Simulation summary

Formula, Symmetry, Method, Remark, ΔEf [eV/atom], expt.
Ti₄N₅, I4/m, BEEF-vdW, doubtful: it includes the strain energy of another functional's geometry, -1.43, -
Zr2Cu3Al, Fmmm, PET-OMat-S (machine-learned potential), -, -0.25, -
Pt2SeS3, P-3m1, SCAN+rVV10, -, -0.57, -
Al₂AgNi₃Ti₆, I4mm, GAM, doubtful: it includes the strain energy of another functional's geometry, -0.16, -
FeCo4PdPt5Cu, Pm, r²SCAN, -, -0.17, -
CsAg2Br3, Cmcm, r²SCAN, -, -1.08, -
ScBiTe3, R3m, SOGGA, doubtful: it includes the strain energy of another functional's geometry, -0.67, -
ZnPd₂Mg₆, P3̄m1, r²SCAN, -, -0.35, -
Mo₂Ti₃WC₆, C2/m, vdW-DF3-opt2, doubtful: it includes the strain energy of another functional's geometry, -0.56, -
Sn₆Au₃Ni₂Co, C2/m, LDA, doubtful: it includes the strain energy of another functional's geometry, -0.27, -
Cu₄PdSc, F4̄3m, r²SCAN, -, -0.35, -
ZnCd₄S₄Te, Imm2, TM, doubtful: it includes the strain energy of another functional's geometry, -0.54, -
TiAl, R-3m, r2SCAN+D3(BJ)-ATM, -, -0.09, TiAl (δ): formation enthalpy -73.9 kJ/mol
WAlLaO₆, P312, GGA-PBEsol, -, -2.88, -
A15 Nb₃Te, -, GGA-PBEsol, -, -0.25, -
HfTlS₂F, P2₁/m, TM, doubtful: it includes the strain energy of another functional's geometry, -1.82, -
MgNaRbO₂, C2/c, r2SCAN+D3(BJ), -, -1.98, -
Ga₄Ca₅SrP₈, C2, r2SCAN+D3(BJ), doubtful: it includes the strain energy of another functional's geometry, -1.04, -
NbTi₂Ge₂, P4/mbm, SevenNet-0 (machine-learned potential), -, -0.64, -
NiMgO₃, R3̄, TM, -, -1.64, -
Ni₅AsTe₂, I4/mmm, rev-vdW-DF2, doubtful: it includes the strain energy of another functional's geometry, -0.19, -
Cu₃MgO₄, Cmmm, SevenNet-0 (machine-learned potential), doubtful: the cell's symmetry or starting geometry may have kept it from a lower structure, -1.03, -
Ti4AlSiN2, P-6m2, PET-MAD-S 1.6 (machine-learned potential), -, -1.32, -
Zn₂Cd₃SeTe₄, Imm2, WC, doubtful: it includes the strain energy of another functional's geometry, -0.34, -